Simulation summary

Compound & Space group & Case & Functional & Remark & Result & observed \\
\hline
Zn$_5$SSe$_2$Te$_2$(11-20) & #160 & 8.1 Å slab & AM05 & doubtful: it includes the strain energy of another functional's geometry & surface energy 0.29 J/m2 & - \\
cubic SbNa$_3$(110) & - & 8.0 Å slab & AM05 & doubtful: it includes the strain energy of another functional's geometry & surface energy 0.46 J/m2 & - \\
InGaN$_2$ & #156 & neutral vacant In site (Va$_{In}$) (site 1 of 3), periodic cell with 36 atoms & PBEsol & doubtful: the moment doesn't fit the electron count, so bands are partly filled on this k-mesh & net spin magnetization integrated over the cell 2.897 μ_B; maximum spin magnetic moment on a single atom 0.471 μ_B & - \\
silicon dioxide & - & (0001)-oriented slab, thickness: approx. 7 Å & PBE & - & ionisation energy 8.42 eV & - \\
germanium(001) & #96 & H-terminated 7.2 Å slab & PBE & - & CBM depth below vacuum 3.75 eV & - \\
W$_2$CrMoO$_{12}$ & #38 & - & PBE+U & - & computed band-gap energy 0.35 eV & - \\
Ga2SeS & R3m & sheet, 1 layer & PBE+D3(BJ) & - & mean nearest-neighbor separation 2.410 angstrom; distance between the outermost atomic planes 4.726 angstrom; lattice parameter a 3.679 angstrom & - \\
Al$_2$AsP & #156 & Ge-on-P substitution (Ge$_{P}$) (site 2 of 2), substituted fraction x = 1/8 & LDA & - & lattice parameter a 3.912 angstrom; unit-cell parameter c 12.96 angstrom; average bond length at the dopant site (4 nearest neighbors) 2.438 angstrom; relative change in volume per atom 0.899 % & - \\
Ba$_2$SnTiO$_6$ & #38 & neutral vacant Ba site (Va$_{Ba}$), 30-atom supercell, referenced to the pure elements & r2SCAN & doubtful: it includes the strain energy of another functional's geometry & E$_{form}$ 9.96 eV & - \\
Ti2ZnSi & Pmmm & (110) surface, 9.0 Å film & PET-OMat-S (machine-learned potential) & - & surface energy 1.56 J/m2 & - \\
Si$_3$Ge$_2$Sn(11-20) & #156 & H-terminated 6.1 Å slab & LDA & - & CBM depth below vacuum 3.20 eV & - \\
Pb$_4$S$_2$SeTe(11-20) & #160 & 4.4 Å slab & PBE & - & mean nearest-neighbor separation 2.804 angstrom; film thickness (nucleus to nucleus) 2.514 angstrom; minimum nearest-neighbour distance 2.726 angstrom & - \\
SiGe & #8 & - & LAK & - & computed widest gap in the density of states around E$_F$ 1.066 eV; computed gap between the highest occupied and lowest unoccupied levels 1.066 eV & Si0.5Ge0.5 (alloy, amorphous): optical gap 1.45 eV (film, hydrogenated a-Si,Ge:H, about 50 at.% Ge, glow discharge, Tauc plot) \\
AlGaSb2 & P-4m2 & - & LAK & - & average volume per atom 30.7 Å^3/atom & - \\
Y$_2$Ga$_4$ScAlN$_8$ & #156 & - & PET-MAD-S 1.6 (machine-learned potential) & doubtful: the cell and its end members may not have kept one structure & energy of mixing ΔE$_{mix}$ (reference states: YGa$_2$AlN$_4$ and YGa$_2$ScN$_4$, both in space group P3m1) 6.541 meV per atom & - \\
elemental silicon-XII & - & As substitutional (As$_{Si}$) (site 1 of 2), substituted fraction x = 1/32 & PBEsol & doubtful & substitution energy 0.39 eV & - \\